gas-phase reaction ZnCl(OiPr) → ZnCl(OH) + propene by transition-state theory on PBE0-D3(BJ) (remark: not checked against measurements) -> log10 of the high-pressure rate constant in s⁻¹ (200 °C) -13.0, log10 of the high-pressure rate constant in s⁻¹ (300 °C) -8.2, log10 of the high-pressure rate constant in s⁻¹ (400 °C) -4.8
gas-phase reaction Al(nPr)3 → AlH(nPr)2 + propene by transition-state theory on r²SCAN-D4//PBE0-D3(BJ) (remark: not checked against measurements; the saddle lies below the separated products) -> log10 of the high-pressure rate constant in s⁻¹ (200 °C) 2.3, log10 of the high-pressure rate constant in s⁻¹ (300 °C) 4.3, log10 of the high-pressure rate constant in s⁻¹ (400 °C) 5.7
gas-phase reaction ZnH(SH) → Zn + H2S by transition-state theory on CCSD(T)//PBE0-D3(BJ) (remark: not checked against measurements) -> log10 of the high-pressure rate constant in s⁻¹ (200 °C) -16.0, log10 of the high-pressure rate constant in s⁻¹ (300 °C) -10.8, log10 of the high-pressure rate constant in s⁻¹ (400 °C) -7.1
gas-phase reaction HfEt(OMe)3 → HfH(OMe)3 + C2H4 by transition-state theory on PBE0-D3(BJ) (remark: not checked against measurements) -> log10 of the high-pressure rate constant in s⁻¹ (200 °C) -3.9, log10 of the high-pressure rate constant in s⁻¹ (300 °C) -1.0, log10 of the high-pressure rate constant in s⁻¹ (400 °C) 1.2
gas-phase reaction AsH2(OMe) → AsH3 + HCHO by transition-state theory on ωB97M-V//PBE0-D3(BJ) (remark: not checked against measurements) -> log10 of the high-pressure rate constant in s⁻¹ (200 °C) -19.2, log10 of the high-pressure rate constant in s⁻¹ (300 °C) -13.6, log10 of the high-pressure rate constant in s⁻¹ (400 °C) -9.5
gas-phase reaction GeCl3(NHiPr) → GeHCl3 + HN=CMe2 by transition-state theory on ωB97M-V//PBE0-D3(BJ) (remark: not checked against measurements) -> log10 of the high-pressure rate constant in s⁻¹ (200 °C) -16.4, log10 of the high-pressure rate constant in s⁻¹ (300 °C) -11.3, log10 of the high-pressure rate constant in s⁻¹ (400 °C) -7.7
the gas-phase reaction TaF4(NEt2) → TaF4(NHEt) + C2H4 by transition-state theory on r²SCAN-D4//PBE0-D3(BJ) (remark: not checked against measurements) -> log10 of the high-pressure rate constant in s⁻¹ (200 °C) -16.0, log10 of the high-pressure rate constant in s⁻¹ (300 °C) -10.7, log10 of the high-pressure rate constant in s⁻¹ (400 °C) -7.0
gas-phase reaction Pb(OEt)4 → PbH(OEt)3 + MeCHO by transition-state theory on r²SCAN-D4//PBE0-D3(BJ) (remark: not checked against measurements) -> log10 of the high-pressure rate constant in s⁻¹ (200 °C) -4.4, log10 of the high-pressure rate constant in s⁻¹ (300 °C) -1.3, log10 of the high-pressure rate constant in s⁻¹ (400 °C) 0.9
the gas-phase reaction Hf(NHtBu)(NMe2)3 → Hf(NH2)(NMe2)3 + Me2C=CH2 by transition-state theory on ωB97M-V//PBE0-D3(BJ) (remark: not checked against measurements) -> log10 of the high-pressure rate constant in s⁻¹ (200 °C) -19.2, log10 of the high-pressure rate constant in s⁻¹ (300 °C) -13.5, log10 of the high-pressure rate constant in s⁻¹ (400 °C) -9.5
gas-phase reaction TiH(NEt2)3 → Ti(NEt2)2 + HNEt2 by transition-state theory on PBE0-D3(BJ) (remark: not checked against measurements; the saddle lies below the separated products; the products need a change of spin) -> log10 of the high-pressure rate constant in s⁻¹ (200 °C) -8.6, log10 of the high-pressure rate constant in s⁻¹ (300 °C) -4.7, log10 of the high-pressure rate constant in s⁻¹ (400 °C) -1.9
gas-phase reaction AlMe2(NiPr2) → AlMe2(NHiPr) + propene by transition-state theory on r²SCAN-D4//PBE0-D3(BJ) (remark: not checked against measurements) -> log10 of the high-pressure rate constant in s⁻¹ (200 °C) -16.4, log10 of the high-pressure rate constant in s⁻¹ (300 °C) -11.2, log10 of the high-pressure rate constant in s⁻¹ (400 °C) -7.5
gas-phase reaction Be(NEtMe)2 → Be(NHMe)(NEtMe) + C2H4 by transition-state theory on ωB97M-V//PBE0-D3(BJ) (remark: not checked against measurements) -> log10 of the high-pressure rate constant in s⁻¹ (200 °C) -19.0, log10 of the high-pressure rate constant in s⁻¹ (300 °C) -13.2, log10 of the high-pressure rate constant in s⁻¹ (400 °C) -9.2
the gas-phase reaction ZrCl3(NiPr2) → ZrHCl3 + iPrN=CMe2 by transition-state theory on r²SCAN-D4//PBE0-D3(BJ) (remark: not checked against measurements; the saddle lies below the separated products) -> log10 of the high-pressure rate constant in s⁻¹ (200 °C) -5.0, log10 of the high-pressure rate constant in s⁻¹ (300 °C) -1.7, log10 of the high-pressure rate constant in s⁻¹ (400 °C) 0.6
gas-phase reaction Ti(NiPr2)(OMe)3 → Ti(NHiPr)(OMe)3 + propene by transition-state theory on ωB97M-V//PBE0-D3(BJ) (remark: not checked against measurements) -> log10 of the high-pressure rate constant in s⁻¹ (200 °C) -18.7, log10 of the high-pressure rate constant in s⁻¹ (300 °C) -13.1, log10 of the high-pressure rate constant in s⁻¹ (400 °C) -9.2
gas-phase reaction Ti(NEt2)(OMe)3 → TiH(OMe)3 + EtN=CHMe by transition-state theory on ωB97M(2)//PBE0-D3(BJ) (remark: not checked against measurements) -> log10 of the high-pressure rate constant in s⁻¹ (200 °C) -7.2, log10 of the high-pressure rate constant in s⁻¹ (300 °C) -3.7, log10 of the high-pressure rate constant in s⁻¹ (400 °C) -1.2
gas-phase reaction Hf(iPr)(OMe)3 → HfH(OMe)3 + propene by transition-state theory on ωB97M-V//PBE0-D3(BJ) (remark: not checked against measurements) -> log10 of the high-pressure rate constant in s⁻¹ (200 °C) -3.9, log10 of the high-pressure rate constant in s⁻¹ (300 °C) -1.0, log10 of the high-pressure rate constant in s⁻¹ (400 °C) 1.1
gas-phase reaction SiMe3(OiPr) → SiMe3(OH) + propene by transition-state theory on ωB97M(2)//PBE0-D3(BJ) (remark: not checked against measurements) -> log10 of the high-pressure rate constant in s⁻¹ (200 °C) -15.1, log10 of the high-pressure rate constant in s⁻¹ (300 °C) -10.0, log10 of the high-pressure rate constant in s⁻¹ (400 °C) -6.5
gas-phase reaction HfCp2(OiPr)2 → HfCp2(OH)(OiPr) + propene by transition-state theory on r²SCAN-D4//PBE0-D3(BJ) (remark: not checked against measurements) -> log10 of the high-pressure rate constant in s⁻¹ (200 °C) -13.4, log10 of the high-pressure rate constant in s⁻¹ (300 °C) -8.6, log10 of the high-pressure rate constant in s⁻¹ (400 °C) -5.2
gas-phase reaction La(OMe)3 → LaH(OMe)2 + HCHO by transition-state theory on ωB97M(2)//PBE0-D3(BJ) (remark: not checked against measurements; the saddle lies below the separated products; a lower saddle may have been missed) -> log10 of the high-pressure rate constant in s⁻¹ (200 °C) -11.4, log10 of the high-pressure rate constant in s⁻¹ (300 °C) -6.2, log10 of the high-pressure rate constant in s⁻¹ (400 °C) -2.5
the gas-phase reaction BMe2(vinyl) → BHMe2 + C2H2 by transition-state theory on PBE0-D3(BJ) (remark: not checked against measurements) -> log10 of the high-pressure rate constant in s⁻¹ (200 °C) -12.0, log10 of the high-pressure rate constant in s⁻¹ (300 °C) -7.5, log10 of the high-pressure rate constant in s⁻¹ (400 °C) -4.4
the gas-phase reaction Hf(NMe2)4 → HfH(NMe2)3 + MeN=CH2 by transition-state theory on CCSD(T)//PBE0-D3(BJ) (remark: not checked against measurements; the saddle lies below the separated products) -> log10 of the high-pressure rate constant in s⁻¹ (200 °C) -6.9, log10 of the high-pressure rate constant in s⁻¹ (300 °C) -3.5, log10 of the high-pressure rate constant in s⁻¹ (400 °C) -1.0
the gas-phase reaction Hf(nPr)Cl3 → HfHCl3 + propene by transition-state theory on CCSD(T)//PBE0-D3(BJ) (remark: not checked against measurements; the saddle lies below the separated products) -> log10 of the high-pressure rate constant in s⁻¹ (200 °C) -0.4, log10 of the high-pressure rate constant in s⁻¹ (300 °C) 1.9, log10 of the high-pressure rate constant in s⁻¹ (400 °C) 3.6
gas-phase reaction SiMe3(NMe2) → SiHMe3 + MeN=CH2 by transition-state theory on r²SCAN-D4//PBE0-D3(BJ) (remark: not checked against measurements) -> log10 of the high-pressure rate constant in s⁻¹ (200 °C) -22.9, log10 of the high-pressure rate constant in s⁻¹ (300 °C) -16.6, log10 of the high-pressure rate constant in s⁻¹ (400 °C) -12.2
gas-phase reaction Ta(NtBu)(OiPr)3 → Ta(NtBu)H(OiPr)2 + Me2CO by transition-state theory on PBE0-D3(BJ) (remark: not checked against measurements; the saddle lies below the separated products) -> log10 of the high-pressure rate constant in s⁻¹ (200 °C) -7.6, log10 of the high-pressure rate constant in s⁻¹ (300 °C) -3.8, log10 of the high-pressure rate constant in s⁻¹ (400 °C) -1.2